Computed values

## 4H-silicon carbide, (Mg_Si–B_Si) defect complex, kk configuration on Si sites, total magnetic moment 1 μ_B for q = -2 and 0 μ_B for q = -3, metastable configuration for q = -3
DD-r2SCAN results
remark: the pair isn't bound at some charges; such values missed their lab check
vertical emission energy if radiative (electron capture at charge -2): 0.75 eV
vertical photoionization energy (electron release from charge -3): 1.63 eV
vertical emission energy if radiative (hole capture at charge -3): 1.87 eV
vertical photoionization energy (hole release from charge -2): 2.75 eV